At the r²SCAN ΔSCF on r²SCAN+rVV10 geometries level, an N atom (in C9H24HfN3; bonded to 2 C and Hf; one of 3 alike) of the adsorbed product of the step N-H* + Hf(NEtMe)4 → N-Hf(NEtMe)3* + HNEtMe on NH<sub>2</sub>/H-terminated AlN(10-10) (one NH<sub>2</sub> on each top-layer Al, one H on each top-layer N) (areal coverage of 1.08 per square nanometer) (remark: not checked against measurements; the product may have lower forms) shows a N 1s binding energy shift vs. N bound to 2 C and Hf in gaseous TEMAH of -1.53 eV, an initial-state N 1s binding energy shift with respect to N bound to 2 C and Hf in gaseous TEMAH of -0.63 eV and a N 1s final-state shift vs. N bonded to 2 C and Hf in TEMAHf vapor of -0.90 eV.

At the r²SCAN ΔSCF level, P on N's site in wurtzite GaN (P63mc) (charge 0, atom: N with 4 Ga at 1.93 to 1.95 Å, 3.3 Å from the defect) (remark: such values missed their lab check) shows a ΔBE(N 1s) vs. defect-free bulk of -0.06 eV, an initial-state component of the nitrogen 1s XPS chemical shift, referenced to the defect-free host of -0.05 eV and a core-hole screening component of the nitrogen 1s XPS chemical shift vs. the defect-free crystal of -0.01 eV.

According to r²SCAN ΔSCF on r²SCAN+rVV10 geometries, an N atom (in AlClH2N; bonded to 2 H and Al; accepting an H bond from O) of the adsorbed product of the step O-AlCl2* + NH3 → O-AlCl(NH2)* + HCl (earlier: AlCl3 monomer binds at O-H and loses Cl as HCl) on silanol-terminated SiO<sub>2</sub> (α-cristobalite, (101) face) with 4.9 single ≡Si–OH sites per nm² (areal coverage of 0.61 per square nanometer) (remark: not checked against measurements; the product may have lower forms) has a N 1s core-level shift with respect to N bound to 3 H atoms in gaseous NH<sub>3</sub> of -1.27 eV, an initial-state component of the N 1s binding energy shift with respect to N coordinated by 3 H atoms in gaseous NH<sub>3</sub> of 0.41 eV and a screening contribution to the N 1s binding energy shift with respect to N bound to 3 H atoms in gaseous NH<sub>3</sub> of -1.68 eV.

At the HSE06 ΔSCF on r²SCAN geometries level, Rh<sub>i</sub> in beta-Si<sub>3</sub>N<sub>4</sub> (charge -1, atom: N with 3 Si at 1.71 to 1.76 Å, 2.9 Å from the defect) (remark: such values missed their lab check) shows a N 1s core-level shift relative to the same site in the perfect crystal of -0.90 eV and a N 1s core-level binding energy shift relative to the average over N sites in the perfect crystal of -0.80 eV.

According to RPBE ΔSCF on r²SCAN+rVV10 geometries, an N atom (in C8H20N2Si; bonded to 2 C and Si, and to Ru of the surface) of reacted SiH2(NEt2)2 (split into C8H20N2Si (on Ru) and 2 × H (on Ru)) on clean (0001) surface of ruthenium (areal coverage of 0.63 per square nanometer) (remark: not checked against measurements; other products may be lower) has a core-level N 1s binding-energy shift (relative to N bonded to 2 C and Si in gaseous SiH2(NEt2)2, after adding the adsorbate-free surface's work function) of 0.20 eV.

At the HSE06 ΔSCF on r²SCAN+rVV10 geometries level, an N atom (bonded to 2 H and N, and to Hf of the surface; donating an H bond to O) of intact adsorbed N2H4 on clean (-111)-oriented monoclinic HfO<sub>2</sub> surface (areal coverage of 0.76 per square nanometer) (remark: not checked against measurements) shows a ΔBE(N 1s) vs. N bonded to 2 H and N in N<sub>2</sub>H<sub>4</sub>(g) of 0.63 eV.

According to r²SCAN ΔSCF on r²SCAN+rVV10 geometries, an N atom (in C6H17HfN2O; bonded to 2 C and Hf; one of 2 alike) of the adsorbed product of the step O-Hf(NEtMe)3* + H2O → O-Hf(NEtMe)2(OH)* + HNEtMe (earlier: Hf(NEtMe)4 binds at O-H and loses NEtMe as HNEtMe) on hydroxylated α-Al<sub>2</sub>O<sub>3</sub>(0001) surface with 15.3 bridging OH groups per nm² (areal coverage of 0.73 per square nanometer) (remark: not checked against measurements; the product may have lower forms) has a N 1s binding energy shift vs. N bound to 2 C and Hf in gaseous TEMAH of -1.35 eV, an initial-state N 1s binding energy shift with respect to N bound to 2 C and Hf in gaseous TEMAH of -0.77 eV and a N 1s final-state shift vs. N bonded to 2 C and Hf in TEMAHf vapor of -0.58 eV.

According to PBEsol ΔSCF on HSE06 geometries, an N atom (bonded to 3 Si at 1.67 to 1.78 Å; 2.8 Å from the defect's centre; 6.5 Å into the amorphous Si3N4 from the interface) at an N vacancy (charge +1; 4.6 Å into the amorphous Si3N4 from the interface) in a stack of SiO2 on Si3N4 (remark: atoms' shifts narrowly missed their lab check; one small model of the interface) has a N 1s core-level shift relative to the same atom in the defect-free structure of 0.14 eV, a N 1s initial-state shift referenced to the same atom without the defect of 0.21 eV and a final-state contribution to the N 1s core-level shift relative to the same atom without the defect of -0.07 eV.